HfNb8B12 (space group Immm) by r²SCAN => spectral reflectance R(λ) at 450 nm 49 %, spectral reflectance R(λ) at 550 nm 51 %, spectral reflectance R(λ) at 633 nm 53 %, spectral reflectance R(λ) at 650 nm 53 %
cubic Au5 La1 (space group F$\bar{4}$3m) by r²SCAN => spectral reflectance R(λ) at 450 nm 56 %, spectral reflectance R(λ) at 550 nm 42 %, spectral reflectance R(λ) at 633 nm 55 %, spectral reflectance R(λ) at 650 nm 61 %
tetragonal Rh9 V2 W1 (space group P4/mmm) by r²SCAN => spectral reflectance R(λ) at 450 nm 74 %, spectral reflectance R(λ) at 550 nm 75 %, spectral reflectance R(λ) at 633 nm 70 %, spectral reflectance R(λ) at 650 nm 70 %
orthorhombic Ga1 Mg1 Pd3 (space group Cmcm) by r²SCAN => spectral reflectance R(λ) at 450 nm 46 %, spectral reflectance R(λ) at 550 nm 52 %, spectral reflectance R(λ) at 633 nm 65 %, spectral reflectance R(λ) at 650 nm 67 %
tetragonal Ag2 Au9 Ga1 (space group P4/mmm) by r²SCAN => spectral reflectance R(λ) at 450 nm 48 %, spectral reflectance R(λ) at 550 nm 63 %, spectral reflectance R(λ) at 633 nm 83 %, spectral reflectance R(λ) at 650 nm 84 %
tetragonal Ni1 Pt2 Ti1 (space group P4/mmm) by r²SCAN => spectral reflectance R(λ) at 450 nm 68 %, spectral reflectance R(λ) at 550 nm 64 %, spectral reflectance R(λ) at 633 nm 63 %, spectral reflectance R(λ) at 650 nm 64 %
orthorhombic Mn5 Ru1 Ta6 (space group Immm) by r²SCAN => spectral reflectance R(λ) at 450 nm 59 %, spectral reflectance R(λ) at 550 nm 59 %, spectral reflectance R(λ) at 633 nm 57 %, spectral reflectance R(λ) at 650 nm 57 %
monoclinic Pd2 Pt8 Ta1 (space group C2/m) by r²SCAN => spectral reflectance R(λ) at 450 nm 61 %, spectral reflectance R(λ) at 550 nm 67 %, spectral reflectance R(λ) at 633 nm 71 %, spectral reflectance R(λ) at 650 nm 72 %
orthorhombic Ag2 Cl5 Pd1 (space group Cmcm) by r2SCAN+rVV10 => spectral reflectance R(λ) at 450 nm 22 %, spectral reflectance R(λ) at 550 nm 25 %, spectral reflectance R(λ) at 633 nm 36 %, spectral reflectance R(λ) at 650 nm 36 %
Ga3Al13 (space group Amm2) by r²SCAN => spectral reflectance R(λ) at 450 nm 91 %, spectral reflectance R(λ) at 550 nm 91 %, spectral reflectance R(λ) at 633 nm 89 %, spectral reflectance R(λ) at 650 nm 89 %
rhombohedral C1 Hf1 N1 Nb1 (space group R3m) by r²SCAN => spectral reflectance R(λ) at 450 nm 28 %, spectral reflectance R(λ) at 550 nm 63 %, spectral reflectance R(λ) at 633 nm 71 %, spectral reflectance R(λ) at 650 nm 72 %
MgHfNi2 (space group Fm-3m) by r²SCAN => spectral reflectance R(λ) at 450 nm 40 %, spectral reflectance R(λ) at 550 nm 39 %, spectral reflectance R(λ) at 633 nm 39 %, spectral reflectance R(λ) at 650 nm 38 %
monoclinic Ge4 Ir2 Y3 (space group C2/m) by r²SCAN => spectral reflectance R(λ) at 450 nm 45 %, spectral reflectance R(λ) at 550 nm 46 %, spectral reflectance R(λ) at 633 nm 46 %, spectral reflectance R(λ) at 650 nm 47 %
Ca2Pt7AlP3 (space group I-4m2) by r²SCAN => spectral reflectance R(λ) at 450 nm 49 %, spectral reflectance R(λ) at 550 nm 52 %, spectral reflectance R(λ) at 633 nm 56 %, spectral reflectance R(λ) at 650 nm 56 %
monoclinic Sb1 Te5 Y5 (space group C2/m) by r2SCAN+rVV10 => spectral reflectance R(λ) at 450 nm 32 %, spectral reflectance R(λ) at 550 nm 25 %, spectral reflectance R(λ) at 633 nm 22 %, spectral reflectance R(λ) at 650 nm 22 %
monoclinic Bi1 O6 Sr2 Zr1 (space group P2$_1$/c) by r²SCAN => spectral reflectance R(λ) at 450 nm 9 %, spectral reflectance R(λ) at 550 nm 25 %, spectral reflectance R(λ) at 633 nm 16 %, spectral reflectance R(λ) at 650 nm 15 %